DFT results

* HfTiNi2Ge4 (hafnium titanium nickel germanide) (P4mm, no. 99): MACE-MPA-0 (machine-learned potential) single-crystal elastic constant C44 84.41 GPa, Poisson's ratio (Voigt–Reuss–Hill average) 0.274, aggregate compressional wave velocity V_P 4.982 km s⁻¹, shear sound speed (polycrystalline) 2.782 km s⁻¹, θ_D from the mean sound velocity 369.6 K
* Hf8Ru3Au intermetallic (P4/mmm, no. 123): DFT (PBEsol) single-crystal elastic constant C44 82.84 GPa, Poisson's ratio (Voigt–Reuss–Hill average) 0.291, aggregate compressional wave velocity V_P 4.237 km s⁻¹, shear sound speed (polycrystalline) 2.300 km s⁻¹, θ_D from the mean sound velocity 289.1 K